DFT results

| formula | system | method | quadrupole coupling eQVzz/h of ⁶⁹Ga [MHz] | net spin on the atom (in its Voronoi cell) [electrons] |
|---|---|---|---|---|
| wurtzite gallium nitride | nitrogen–nitrogen complex (N_i–N_i), charge +1, spin 1/2, about C1 symmetry, nucleus: Ga with 4 N at 1.91 to 1.95 Å, 2.73 Å from the atom with the most spin | PBEsol on HSE06 geometries | 13.9 | 0.017 |